{"compound": "SH-treated Ga dangling bond (N3 back-bonded) near the SiO2/GaN interface on the polar faces", "system": "0.6 Å deep in GaN, interface 1, Ga-face (0001) GaN/SiO2", "method": "HISS", "remark": "one site in one model; a metastable level in HSE06; a lower structure may be missing; the passivant also bonds to other atoms; a nearby site is lower; a lower state of another sort isn't counted; its depth differs with its charge; the same calculation in HSE06 missed its lab check", "trap energy E_T − E_V for the +2/+1 transition, with respect to the GaN valence band [eV]": 1.43, "trap energy E_T − E_V for the +1/0 transition, with respect to the GaN valence band [eV]": 0.45}